First-principles data

## non-crystalline InGaZnO4 formed by cooling at 3 kelvin per picosecond, In atom (neighbours O at 2.06, 2.08, 2.12, 2.16 and 2.24 Å; nearest metal Ga at 3.13 Å; 4.81 Å from the defect) at an O vacancy holding one H (charge 0; as H on metal; the missing O was bonded to 1 In, 1 Ga and 2 Zn; nearest metals Ga at 2.0 Å, In at 2.1 Å, Zn at 2.1 Å, Ga at 2.9 Å and Zn at 3.3 Å)
HSE06 on r²SCAN geometries results
remark: not checked against measurements; a learned potential made the glass; this method's Ga and In couplings were 30 to 70% too small in two measured radicals; the isotropic part lacks core polarization; this form is never the stable one in HSE06
Fermi contact term for ¹¹⁵In: 33.9 MHz
¹¹⁵In hyperfine interaction along the principal axis of weakest coupling: 32.1 MHz
¹¹⁵In hyperfine coupling tensor principal component (intermediate in magnitude): 32.3 MHz
¹¹⁵In A-tensor principal value (largest by absolute value): 37.2 MHz

## amorphous indium gallium zinc oxide with an atomic ratio of In:Ga:Zn = 3:2:1, In atom (neighbours O at 2.06, 2.17, 2.19, 2.26, 2.28 and 2.34 Å; nearest metal Zn at 3.19 Å; 4.65 Å from the defect) at an O vacancy with one H 3.3 Å away (charge 0; as H on metal; the missing O was bonded to 1 Ga and 3 Zn; the metals nearest to the vacant site are Ga at 1.7 Å, In at 1.9 Å, Zn at 2.2 Å, Ga at 3.3 Å and In at 3.8 Å)
HSE06 on r²SCAN geometries results
remark: not checked against measurements; a learned potential made the glass; this method's Ga and In couplings were 30 to 70% too small in two measured radicals; the isotropic part lacks core polarization; this form is never the stable one in HSE06
Fermi contact term for ¹¹⁵In: 42.7 MHz
¹¹⁵In hyperfine interaction along the principal axis of weakest coupling: 40.1 MHz
¹¹⁵In hyperfine coupling tensor principal component (intermediate in magnitude): 40.3 MHz
¹¹⁵In A-tensor principal value (largest by absolute value): 47.7 MHz

## amorphous indium gallium zinc oxide with an atomic ratio of In:Ga:Zn = 10:1:1, In atom (neighbours O at 2.03, 2.22, 2.29 and 2.30 Å; nearest metal In at 3.06 Å; 3.48 Å from the defect) with the most spin in its sphere at an O vacancy holding one H (charge 0; as H on metal; the missing O was bonded to 2 In and 1 Ga; nearest metals Ga at 2.1 Å, In at 2.4 Å, In at 2.8 Å, In at 3.2 Å and In at 3.5 Å)
r²SCAN results
remark: not checked against measurements; a learned potential made the glass; it may ionize in a larger cell; this method's Ga and In couplings were 30 to 70% too small in two measured radicals; the isotropic part lacks core polarization; this form is never the stable one in HSE06
Fermi contact term for ¹¹⁵In: 6015 MHz
¹¹⁵In hyperfine interaction along the principal axis of weakest coupling: 5930 MHz
¹¹⁵In hyperfine coupling tensor principal component (intermediate in magnitude): 5936 MHz
¹¹⁵In A-tensor principal value (largest by absolute value): 6180 MHz

## amorphous In-Zn oxide (In:Zn = 1:2), In atom (neighbours O at 2.09, 2.11, 2.12 and 2.22 Å; nearest metal Zn at 2.99 Å; 1.99 Å from the defect) with the most spin in its sphere at an O vacancy with one H 2.0 Å away (charge 0; as H on metal; the missing O was bonded to 2 In and 2 Zn; the metals nearest to the vacant site are Zn at 1.9 Å, In at 2.0 Å, In at 2.2 Å, Zn at 3.0 Å and Zn at 3.3 Å)
HSE06 on r²SCAN geometries results
remark: not checked against measurements; a learned potential made the glass; it may ionize in a larger cell; this method's Ga and In couplings were 30 to 70% too small in two measured radicals; the isotropic part lacks core polarization; this form is never the stable one in HSE06
Fermi contact term for ¹¹⁵In: 1589 MHz
¹¹⁵In hyperfine interaction along the principal axis of weakest coupling: 1521 MHz
¹¹⁵In hyperfine coupling tensor principal component (intermediate in magnitude): 1523 MHz
¹¹⁵In A-tensor principal value (largest by absolute value): 1723 MHz

## amorphous oxide of In and Ga in the atomic ratio 2:1, metal with the most spin at an O vacancy holding one H (charge 0; with one electron trapped on metals)
r²SCAN results
remark: not checked against measurements; a learned potential made the glass; this method's Ga and In couplings were 30 to 70% too small in two measured radicals; the isotropic part lacks core polarization; such forms are almost never the stable ones; most sites may ionize in a larger cell; some sites aren't minima in HSE06; some sites have a separate and much higher structure than the next lower charge's
a_iso(¹¹⁵In), mean of 5 In sites: 4141 MHz
minimum isotropic ¹¹⁵In hyperfine coupling constant among 5 sites where that atom is In: 3063 MHz
isotropic part of the ¹¹⁵In hyperfine tensor (highest across 5 sites where the atom concerned is In): 5378 MHz
site-to-site 1σ variation in the isotropic hyperfine coupling of ¹¹⁵In over the 5 sites where that is In: 997 MHz

## amorphous In-Ga oxide (In:Ga = 1:2), In atom (neighbours O at 2.12, 2.13, 2.17, 2.19 and 2.22 Å; H at 2.05 Å; nearest metal In at 2.97 Å; 2.05 Å from the defect) at an O vacancy holding one H (charge 0; as H on metal; the missing O was bonded to 2 In and 2 Ga; nearest metals Ga at 1.8 Å, In at 2.0 Å, In at 2.3 Å, Ga at 2.5 Å and Ga at 3.7 Å)
HSE06 on r²SCAN geometries results
remark: not checked against measurements; a learned potential made the glass; it may ionize in a larger cell; this method's Ga and In couplings were 30 to 70% too small in two measured radicals; the isotropic part lacks core polarization; this form is never the stable one in HSE06
Fermi contact term for ¹¹⁵In: 137 MHz
¹¹⁵In hyperfine interaction along the principal axis of weakest coupling: 130 MHz
¹¹⁵In hyperfine coupling tensor principal component (intermediate in magnitude): 131 MHz
¹¹⁵In A-tensor principal value (largest by absolute value): 151 MHz

## amorphous indium gallium zinc oxide with an atomic ratio of In:Ga:Zn = 1:3:2, In atom (neighbours O at 2.09, 2.09, 2.15, 2.20 and 2.24 Å; nearest metal In at 3.26 Å; 4.94 Å from the defect) at an O vacancy holding one H (charge 0; as H on metal; the missing O was bonded to 1 In and 2 Ga; nearest metals Ga at 1.8 Å, Ga at 2.0 Å, In at 2.4 Å, Zn at 3.3 Å and In at 3.6 Å)
r²SCAN results
remark: not checked against measurements; a learned potential made the glass; this method's Ga and In couplings were 30 to 70% too small in two measured radicals; the isotropic part lacks core polarization; this form is never the stable one in HSE06
Fermi contact term for ¹¹⁵In: 134 MHz
¹¹⁵In hyperfine interaction along the principal axis of weakest coupling: 132 MHz
¹¹⁵In hyperfine coupling tensor principal component (intermediate in magnitude): 133 MHz
¹¹⁵In A-tensor principal value (largest by absolute value): 138 MHz